Simulation summary

GaAl4As3Bi2 (R3m) / DFT-PBEsol / G_H 28.54 GPa / Young's modulus (Voigt–Reuss–Hill average) 73.28 GPa / elastic stiffness coefficient c11 98.31 GPa / elastic stiffness coefficient c12 39.35 GPa / elastic stiffness coefficient c13 30.58 GPa / elastic stiffness coefficient c33 110.4 GPa
orthorhombic ordered GeSe0.75Te0.25 (Cmmm) / DFT-PBEsol / G_H 46.34 GPa / Young's modulus (Voigt–Reuss–Hill average) 111.7 GPa / isotropic Poisson ratio (VRH) 0.205 / longitudinal sound speed in the polycrystalline material 4.552 km s⁻¹ / speed of sound (shear waves, polycrystal) 2.772 km s⁻¹ / Debye temperature Θ_D from the average sound velocity 322.7 K
rhombohedral KNbS3 (R-3) / MACE-MPA-0 (machine-learned potential) / G_H 9.47 GPa / Young's modulus (Voigt–Reuss–Hill average) 25.05 GPa / elastic stiffness coefficient c11 58.05 GPa / elastic stiffness coefficient c12 27.77 GPa / elastic stiffness coefficient c13 6.21 GPa / elastic stiffness coefficient c33 33.16 GPa
tetragonal ordered CdS0.25Se0.5Te0.25 (I-42m) / Stillinger-Weber (force field) / G_H 29.66 GPa / Young's modulus (Voigt–Reuss–Hill average) 74.84 GPa / elastic stiffness coefficient c11 84.68 GPa / elastic stiffness coefficient c12 36.26 GPa / elastic stiffness coefficient c13 36.25 GPa / elastic stiffness coefficient c33 83.57 GPa
orthorhombic dicalcium aluminate (Ca2Al2O5) (Fmmm) / SevenNet-l3i5 (machine-learned potential) / G_H 65.28 GPa / Young's modulus (Voigt–Reuss–Hill average) 167.0 GPa / isotropic Poisson ratio (VRH) 0.279 / longitudinal sound speed in the polycrystalline material 7.954 km s⁻¹ / speed of sound (shear waves, polycrystal) 4.402 km s⁻¹ / Debye temperature Θ_D from the average sound velocity 642.7 K
ScBi3Se2Te4 (Pm) / SevenNet-0+D3(BJ) (machine-learned potential) / G_H 10.22 GPa / Young's modulus (Voigt–Reuss–Hill average) 27.90 GPa / largest normal-mode wavenumber at the simulation cell's Brillouin-zone center 183.3 1/cm / isotropic Poisson ratio (VRH) 0.365
monoclinic La4NAsSb2 (P2/m) / PET-OMAD-S (machine-learned potential) / G_H 20.61 GPa / Young's modulus (Voigt–Reuss–Hill average) 55.69 GPa / isotropic Poisson ratio (VRH) 0.351 / longitudinal sound speed in the polycrystalline material 3.718 km s⁻¹ / speed of sound (shear waves, polycrystal) 1.782 km s⁻¹ / Debye temperature Θ_D from the average sound velocity 195.5 K
antiperovskite Cu3ZnN / SevenNet-0 (machine-learned potential) / G_H 22.50 GPa / Young's modulus (Voigt–Reuss–Hill average) 63.77 GPa / elastic stiffness coefficient c11 189.8 GPa / elastic stiffness coefficient c12 97.68 GPa / elastic stiffness coefficient c44 13.31 GPa / isotropic Poisson ratio (VRH) 0.417
orthorhombic ordered Al0.6In0.4As (Imm2) / PET-MAD-S 1.6 (machine-learned potential) / G_H 33.33 GPa / Young's modulus (Voigt–Reuss–Hill average) 84.93 GPa / isotropic Poisson ratio (VRH) 0.274 / empirical Vickers hardness estimate 5.033 GPa / longitudinal sound speed in the polycrystalline material 4.847 km s⁻¹ / speed of sound (shear waves, polycrystal) 2.703 km s⁻¹
trigonal HIrS2 (P3m1) / PET-OMat-S (machine-learned potential) / G_H 17.58 GPa / Young's modulus (Voigt–Reuss–Hill average) 45.50 GPa / elastic stiffness coefficient c11 168.9 GPa / elastic stiffness coefficient c12 44.09 GPa / elastic stiffness coefficient c13 5.67 GPa / elastic stiffness coefficient c33 23.83 GPa
rhombohedral ordered Mg0.2Hg0.8Te (R3m) / DFT-PBEsol / G_H 13.28 GPa / Young's modulus (Voigt–Reuss–Hill average) 35.93 GPa / elastic stiffness coefficient c11 63.48 GPa / elastic stiffness coefficient c12 32.52 GPa / elastic stiffness coefficient c13 27.15 GPa / elastic stiffness coefficient c33 64.57 GPa
tetragonal BaRhIrSi2 (I-4m2) / PET-OMat-S (machine-learned potential) / G_H 47.59 GPa / Young's modulus (Voigt–Reuss–Hill average) 115.8 GPa / elastic stiffness coefficient c11 178.9 GPa / elastic stiffness coefficient c12 68.48 GPa / elastic stiffness coefficient c13 40.11 GPa / elastic stiffness coefficient c33 61.15 GPa
orthorhombic Ba4AsBr5 (Immm) / DFT-PBEsol / G_H 11.40 GPa / Young's modulus (Voigt–Reuss–Hill average) 29.27 GPa / isotropic Poisson ratio (VRH) 0.284 / longitudinal sound speed in the polycrystalline material 2.939 km s⁻¹ / speed of sound (shear waves, polycrystal) 1.613 km s⁻¹ / Debye temperature Θ_D from the average sound velocity 158.1 K
monoclinic Fr2Na3I5 (C2/m) / PET-MAD-S 1.6 (machine-learned potential) / G_H 5.97 GPa / Young's modulus (Voigt–Reuss–Hill average) 15.59 GPa / isotropic Poisson ratio (VRH) 0.305 / longitudinal sound speed in the polycrystalline material 2.231 km s⁻¹ / speed of sound (shear waves, polycrystal) 1.182 km s⁻¹ / Debye temperature Θ_D from the average sound velocity 110.9 K
orthorhombic ordered Hg0.8Zn0.2S0.8Te0.2 (Imm2) / PET-MAD-S 1.6 (machine-learned potential) / G_H 14.10 GPa / Young's modulus (Voigt–Reuss–Hill average) 38.94 GPa / isotropic Poisson ratio (VRH) 0.381 / longitudinal sound speed in the polycrystalline material 3.214 km s⁻¹ / speed of sound (shear waves, polycrystal) 1.410 km s⁻¹ / Debye temperature Θ_D from the average sound velocity 159.4 K
trigonal ordered In0.25Al0.75Sb0.75As0.25 (P3m1) / BEEF-vdW / G_H 25.16 GPa / Young's modulus (Voigt–Reuss–Hill average) 63.94 GPa / elastic stiffness coefficient c11 81.67 GPa / elastic stiffness coefficient c12 33.23 GPa / elastic stiffness coefficient c13 21.93 GPa / elastic stiffness coefficient c33 100.6 GPa
trigonal Lu2O2Te (P-3m1) / MACE-MPA-0 (machine-learned potential) / G_H 54.74 GPa / Young's modulus (Voigt–Reuss–Hill average) 137.4 GPa / elastic stiffness coefficient c11 159.7 GPa / elastic stiffness coefficient c12 58.23 GPa / elastic stiffness coefficient c13 56.05 GPa / elastic stiffness coefficient c33 182.1 GPa
rhombohedral ordered LiMg0.5Hg0.5N (R3m) / DFT-PBEsol / G_H 47.58 GPa / Young's modulus (Voigt–Reuss–Hill average) 122.1 GPa / elastic stiffness coefficient c11 152.9 GPa / elastic stiffness coefficient c12 39.39 GPa / elastic stiffness coefficient c13 83.69 GPa / elastic stiffness coefficient c33 129.4 GPa
tetragonal YTiMoIr2 (I-4m2) / PET-OMat-S (machine-learned potential) / G_H 45.72 GPa / Young's modulus (Voigt–Reuss–Hill average) 125.1 GPa / elastic stiffness coefficient c11 220.9 GPa / elastic stiffness coefficient c12 115.2 GPa / elastic stiffness coefficient c13 132.0 GPa / elastic stiffness coefficient c33 224.3 GPa
rhombohedral ordered In0.4Al0.6As0.6Sb0.4 (R3m) / PET-OMat-S (machine-learned potential) / G_H 24.52 GPa / Young's modulus (Voigt–Reuss–Hill average) 62.91 GPa / elastic stiffness coefficient c11 78.61 GPa / elastic stiffness coefficient c12 28.03 GPa / elastic stiffness coefficient c13 31.31 GPa / elastic stiffness coefficient c33 98.93 GPa
monoclinic Fe8CoNi3 (C2/m) / SevenNet-l3i5 (machine-learned potential) / G_H 57.44 GPa / Young's modulus (Voigt–Reuss–Hill average) 153.5 GPa / largest normal-mode wavenumber at the simulation cell's Brillouin-zone center 273.4 1/cm / isotropic Poisson ratio (VRH) 0.336 / longitudinal sound speed in the polycrystalline material 5.365 km s⁻¹ / speed of sound (shear waves, polycrystal) 2.664 km s⁻¹
PbMnBr2I2 (C2/m) / rVV10 / G_H 9.16 GPa / Young's modulus (Voigt–Reuss–Hill average) 23.80 GPa / largest local magnetic moment (spin contribution) 4.486 μB / isotropic Poisson ratio (VRH) 0.299
monoclinic Cs2H2S (C2/c) / DFT-PBEsol / G_H 7.37 GPa / Young's modulus (Voigt–Reuss–Hill average) 19.24 GPa / isotropic Poisson ratio (VRH) 0.306 / longitudinal sound speed in the polycrystalline material 2.607 km s⁻¹ / speed of sound (shear waves, polycrystal) 1.379 km s⁻¹
M'-type lutetium tantalate / DFT-PBEsol / G_H 70.99 GPa / Young's modulus (Voigt–Reuss–Hill average) 183.6 GPa / isotropic Poisson ratio (VRH) 0.293 / longitudinal sound speed in the polycrystalline material 4.965 km s⁻¹ / speed of sound (shear waves, polycrystal) 2.684 km s⁻¹
ullmannite-type IrSbSe (P213) / DFT (r2SCAN) / G_H 90.39 GPa / Young's modulus (Voigt–Reuss–Hill average) 224.1 GPa / elastic stiffness coefficient c11 293.8 GPa / elastic stiffness coefficient c12 67.99 GPa / elastic stiffness coefficient c44 77.87 GPa
ZrSiC2 (R3m) / SevenNet-0 (machine-learned potential) (remark: doubtful: the cell is unstable against strain in DFT) / G_H 55.73 GPa / Young's modulus (Voigt–Reuss–Hill average) 151.2 GPa / elastic stiffness coefficient c11 294.6 GPa / elastic stiffness coefficient c12 132.6 GPa / elastic stiffness coefficient c13 115.4 GPa / elastic stiffness coefficient c33 266.8 GPa
YAgSSe (R-3m) / DFT-PBEsol / G_H 19.18 GPa / Young's modulus (Voigt–Reuss–Hill average) 52.76 GPa / elastic stiffness coefficient c11 93.68 GPa / elastic stiffness coefficient c12 66.82 GPa / elastic stiffness coefficient c13 54.26 GPa
tetragonal Y2RuNi (P4/mmm) / MACE-MPA-0 (machine-learned potential) / G_H 43.41 GPa / Young's modulus (Voigt–Reuss–Hill average) 112.4 GPa / elastic stiffness coefficient c11 168.8 GPa / elastic stiffness coefficient c12 49.30 GPa / elastic stiffness coefficient c13 54.19 GPa / elastic stiffness coefficient c33 165.3 GPa
tetragonal Ru2Ni (I4/mmm) / PET-OMat-S (machine-learned potential) / G_H 124.4 GPa / Young's modulus (Voigt–Reuss–Hill average) 319.2 GPa / elastic stiffness coefficient c11 454.1 GPa / elastic stiffness coefficient c12 89.59 GPa / elastic stiffness coefficient c13 203.1 GPa / elastic stiffness coefficient c33 312.0 GPa
orthorhombic HfTi2Ru3Fe3Ge3 (Imm2) / DFT-PBEsol / G_H 113.3 GPa / Young's modulus (Voigt–Reuss–Hill average) 292.6 GPa / largest normal-mode wavenumber at the simulation cell's Brillouin-zone center 302.0 1/cm / alloy formation enthalpy from the F-43m parent compounds TiRuFeGe and HfRuFeGe 7.021 meV/atom / isotropic Poisson ratio (VRH) 0.291 / longitudinal sound speed in the polycrystalline material 6.159 km s⁻¹
rhombohedral ordered Mg0.6Zn0.4Se0.4Te0.6 (R3m) / PET-OMat-S (machine-learned potential) / G_H 15.61 GPa / Young's modulus (Voigt–Reuss–Hill average) 41.40 GPa / elastic stiffness coefficient c11 63.26 GPa / elastic stiffness coefficient c12 28.22 GPa / elastic stiffness coefficient c13 24.97 GPa / elastic stiffness coefficient c33 74.64 GPa
hexagonal RbAlSi (P6_3/mmc) / DFT (LDA) / G_H 24.63 GPa / Young's modulus (Voigt–Reuss–Hill average) 60.30 GPa / elastic stiffness coefficient c11 108.8 GPa / elastic stiffness coefficient c12 34.57 GPa / elastic stiffness coefficient c13 7.08 GPa